DFT results

In experiments on In2O3 (R-3c), the optical gap is 3.7 eV (corundum (α)). When corundum-type indium(III) oxide (No. 167) is calculated with HSE06, the computed band gap Eg is 2.76 eV.
We ran HSE06 on Ag2GeSTe2 (Cmc21) (+0.8% uniaxial strain along [100]) and found that its strong-absorption onset (α = 10 μm⁻¹) is 1.391 eV, its spectral reflectance at 589 nm is 30.62 %, its 589 nm refractive index is 3.060, its Im(ñ) at 589 nm is 1.076, its 193 nm refractive index is 1.853 and its Im(ñ) at 193 nm is 1.857.